{"formula": "C_Si defect near the polar-face SiO2/4H-SiC interface", "case": "1.3 Å into the amorphous SiO2 from interface 2, the C face, (000-1), of 4H-SiC against SiO2, at a site bonded to 4 O, Fermi level at the VBM of 4H-SiC, against graphite and Si", "xc": "HISS", "remark": "one site in one model; includes a wider rearrangement of the stack; involves a charge that breaks a bond of the interface's own; not checked against measurements", "formation energy (charge -2) [eV]": 12.49}
{"formula": "HCOO* on PF3-precovered Rh(111), 3.0 PF3 nm⁻²", "case": "1.01 nm² cell", "xc": "optB88-vdW//rev-vdW-DF2", "remark": "the same calculation in rev-vdW-DF2 missed its lab check on clean surfaces", "formation energy (against H2O(g), CH4(g) and H2(g)) [eV]": 0.89, "change in adsorption energy from the clean surface (positive if weaker) [eV]": -0.09}